When Ge (Fd-3m) with Se on 0.781% of the Ge sites (3.4×10²⁰ cm⁻³) (periodic array of neutral dopants, at the undoped r2SCAN lattice, no spin-orbit coupling, conduction band edge taken at L) is calculated with LAK on r2SCAN geometries (remark: not checked against measurements; its carriers are neither clearly free nor bound), the ΔE on doping (lowest sublevel of the split CB edge, majority spin) is -0.618 eV, the majority-spin spectral weight of the lowest CBM sublevel is 9 %, the doping-induced shift of the second-lowest majority-spin CBM sublevel is -0.017 eV, the spectral weight of level 2 (second-lowest in energy) of the split conduction band edge, majority spin is 81 %, the doping-induced shift of the third-lowest level into which the conduction band edge splits, majority spin is 0.199 eV and the majority-spin spectral weight of the third-lowest level of the split bottom of the conduction band is 9 %.

When Sn:MgZnO₂ (Pmc2₁) at [Sn] = 6.6×10²⁰ cm⁻³, i.e. 3.12% of the Mg sites (non-SOC calculation, ordered alloy host at its undoped r2SCAN lattice constants, periodic neutral impurity array) is calculated with TASK on r2SCAN geometries (remark: not checked against measurements), the conduction band edge shift ΔE_c on doping (lowest split level) is -2.124 eV, the spectral weight of the lowest level of the split conduction band edge is 12 %, the conduction band edge shift ΔE_c on doping (second-lowest split level) is 0.198 eV and the spectral weight of the second-lowest sublevel of the split CBM is 86 %.

When V-doped SiGe (F-43m, 7.3×10²⁰ cm⁻³, 3.12% of Si sites substituted) (non-SOC calculation, ordered alloy host at its undoped r2SCAN lattice constants, periodic neutral impurity array) is calculated with HSE06 on r2SCAN geometries (remark: not checked against measurements), the ΔE on doping (lowest sublevel of the split CB edge, majority spin) is 0.023 eV, the majority-spin spectral weight of the lowest CBM sublevel is 81 %, the doping-induced shift of the second-lowest majority-spin CBM sublevel is 0.531 eV and the spectral weight of level 2 (second-lowest in energy) of the split conduction band edge, majority spin is 9 %.

When MgZnO₂ (Pmc21) with 12.5% of the Zn sites occupied by Si (2.6×10²¹ cm⁻³) (ordered alloy, neutral dopant supercell, cell not relaxed after doping (undoped r2SCAN lattice), m site, no spin-orbit) is calculated with r2SCAN (remark: not checked against measurements; the host is distorted throughout the cell; the conduction band edge is ill-defined), the conduction band edge shift ΔE_c on doping (lowest split level) is -1.041 eV, the spectral weight of the lowest level of the split conduction band edge is 52 %, the conduction band edge shift ΔE_c on doping (second-lowest split level) is 1.372 eV and the spectral weight of the second-lowest sublevel of the split CBM is 36 %.

When InAlP2 (P-4m2) with Te on 6.25% of the P sites (1.4×10²¹ cm⁻³) (ordered alloy, periodic array of neutral dopants, at the undoped r2SCAN lattice, no spin-orbit coupling) is calculated with HSE06 on r2SCAN geometries (remark: not checked against measurements), the conduction band edge shift ΔE_c on doping (lowest split level) is -0.460 eV, the spectral weight of the lowest level of the split conduction band edge is 39 %, the conduction band edge shift ΔE_c on doping (second-lowest split level) is 0.042 eV, the spectral weight of the second-lowest sublevel of the split CBM is 49 %, the doping-induced shift of the third-lowest sublevel of the split conduction band edge is 0.237 eV and the spectral weight of level 3 (third-lowest in energy) of the split conduction band edge is 10 %.

We ran TASK on r2SCAN geometries on Cd-doped 4H-SiC (P6₃mc, 3.0×10²¹ cm⁻³, 6.25% of Si sites substituted) (ordered neutral h-site dopants, 4 C neighbors, undoped-host lattice (r2SCAN), site sym. 3m, w/o SOC) (remark: not checked against measurements; another form is close in energy, and other methods may prefer it; the conduction band edge is ill-defined) and found that its energy shift of the lowest minority-spin split CBM level relative to the undoped host is 0.012 eV, its spectral weight of the lowest component of the split conduction band minimum in the minority-spin channel is 22 %, its energy shift on doping of the second-lowest component of the split conduction band minimum in the minority-spin channel is 0.230 eV, its spectral weight of the second-lowest CBM-derived level (minority spin) is 31 %, its minority-spin doping-induced shift of the third-lowest split conduction band edge level is 0.631 eV and its minority-spin spectral weight of the third-lowest split conduction-band-edge level is 26 %.

When 2H-WS₂:Zr (P63/mmc, [Zr] = 7.7×10²⁰ cm⁻³, 4.17% of W sites) (bulk layered host at its undoped r2SCAN+rVV10 lattice constants, regularly spaced neutral dopants, without spin-orbit effects) is calculated with HSE06 on r2SCAN+rVV10 geometries (remark: not checked against measurements), the conduction band edge shift ΔE_c on doping (lowest split level) is -0.039 eV, the spectral weight of the lowest level of the split conduction band edge is 22 %, the conduction band edge shift ΔE_c on doping (second-lowest split level) is 0.034 eV, the spectral weight of the second-lowest sublevel of the split CBM is 36 %, the doping-induced shift of the third-lowest sublevel of the split conduction band edge is 0.104 eV and the spectral weight of level 3 (third-lowest in energy) of the split conduction band edge is 38 %.

When AlN:Pb (P63mc, [Pb] = 1.3×10²¹ cm⁻³, 2.78% of Al sites) (periodically doped with neutral impurities, r2SCAN cell parameters from before doping, excluding SOC) is calculated with r2SCAN (remark: not checked against measurements; the conduction band edge is ill-defined), the energy shift of the lowest minority-spin split CBM level relative to the undoped host is -1.622 eV, the spectral weight of the lowest component of the split conduction band minimum in the minority-spin channel is 24 %, the energy shift on doping of the second-lowest component of the split conduction band minimum in the minority-spin channel is 0.242 eV and the spectral weight of the second-lowest CBM-derived level (minority spin) is 74 %.

We ran LAK on r2SCAN geometries on In2O3 (Ia-3) with Bi on 1.56% of the In sites (4.8×10²⁰ cm⁻³) (periodic array of neutral dopants, site beside 6 O, at the undoped r2SCAN lattice, site symmetry -3, no spin-orbit coupling) (remark: not checked against measurements; another form is close in energy, and other methods may prefer it; the conduction band edge is ill-defined) and found that its conduction band edge shift ΔE_c on doping (lowest split level) is -1.016 eV, its spectral weight of the lowest level of the split conduction band edge is 23 %, its conduction band edge shift ΔE_c on doping (second-lowest split level) is 0.236 eV and its spectral weight of the second-lowest sublevel of the split CBM is 76 %.

When Si-doped GaSb (F-43m, 5.5×10²⁰ cm⁻³, 3.12% of Ga sites substituted) (neutral dopants in a periodic supercell, lattice constants fixed at the undoped r2SCAN+rVV10 values, without SOC) is calculated with r2SCAN (remark: not checked against measurements), the conduction band edge shift ΔE_c on doping (lowest split level) is -0.147 eV, the spectral weight of the lowest level of the split conduction band edge is 69 %, the conduction band edge shift ΔE_c on doping (second-lowest split level) is 0.081 eV and the spectral weight of the second-lowest sublevel of the split CBM is 28 %.

When 4H-SiC (P63mc) with Tl on 6.25% of the C sites (3.0×10²¹ cm⁻³) (periodic array of neutral dopants, site beside 4 Si (hexagonal), at the undoped r2SCAN lattice, site symmetry 3m, no spin-orbit coupling) is calculated with LAK on r2SCAN geometries (remark: not checked against measurements; the structure may be peculiar to so small a cell; another form is close in energy, and other methods may prefer it; the conduction band edge is ill-defined), the conduction band edge shift ΔE_c on doping (lowest split level) is -3.115 eV, the spectral weight of the lowest level of the split conduction band edge is 10 %, the conduction band edge shift ΔE_c on doping (second-lowest split level) is -0.142 eV, the spectral weight of the second-lowest sublevel of the split CBM is 13 %, the doping-induced shift of the third-lowest sublevel of the split conduction band edge is 0.256 eV and the spectral weight of level 3 (third-lowest in energy) of the split conduction band edge is 36 %.

We ran r2SCAN on bulk Ge (Fd-3m) containing Se_Ge defects at a site fraction of 1.56% (6.8×10²⁰ cm⁻³) (periodic charge-neutral doping, pristine r2SCAN lattice constants, SOC not included, using the L-valley conduction band edge) (remark: not checked against measurements; its carriers are neither clearly free nor bound) and found that its conduction band edge shift ΔE_c on doping (lowest split level) is -0.659 eV, its spectral weight of the lowest level of the split conduction band edge is 13 %, its conduction band edge shift ΔE_c on doping (second-lowest split level) is -0.026 eV and its spectral weight of the second-lowest sublevel of the split CBM is 74 %.

We ran TASK on r2SCAN+rVV10 geometries on γ-polytype InSe (R3m) where Sn occupies 3.12% of the In sites, dopant density 5.3 × 10²⁰ cm⁻³ (bulk layered crystal, periodic array of neutral dopants, site beside 3 Se and 1 In (in its layer's upper half, along z), at the undoped r2SCAN+rVV10 lattice, site symmetry m, no spin-orbit coupling) (remark: not checked against measurements; another form is close in energy, and other methods may prefer it; the conduction band edge is ill-defined) and found that its energy shift of the lowest minority-spin split CBM level relative to the undoped host is -0.169 eV, its spectral weight of the lowest component of the split conduction band minimum in the minority-spin channel is 73 %, its energy shift on doping of the second-lowest component of the split conduction band minimum in the minority-spin channel is 0.287 eV and its spectral weight of the second-lowest CBM-derived level (minority spin) is 24 %.

When α-Ga₂O₃ (R-3c) with Sb at 6.25% of the Ga positions and a dopant density of 2.6 × 10²¹ /cm³ (periodically doped with neutral impurities, r2SCAN cell parameters from before doping, excluding SOC) is calculated with LAK on r2SCAN geometries (remark: not checked against measurements; the conduction band edge is ill-defined), the conduction band edge shift ΔE_c on doping (lowest split level) is -1.487 eV, the spectral weight of the lowest level of the split conduction band edge is 45 %, the conduction band edge shift ΔE_c on doping (second-lowest split level) is 0.752 eV and the spectral weight of the second-lowest sublevel of the split CBM is 53 %.

We ran r2SCAN on heavily thallium-doped 3C-SiC (F-43m, doping concentration 1.5×10²¹ cm⁻³, 3.12% C-site substitution) (periodically doped with neutral impurities, r2SCAN cell parameters from before doping, excluding SOC) (remark: not checked against measurements; the conduction band edge is ill-defined) and found that its ΔE on doping (lowest sublevel of the split CB edge, majority spin) is -0.380 eV, its majority-spin spectral weight of the lowest CBM sublevel is 30 %, its doping-induced shift of the second-lowest majority-spin CBM sublevel is 0.210 eV and its spectral weight of level 2 (second-lowest in energy) of the split conduction band edge, majority spin is 63 %.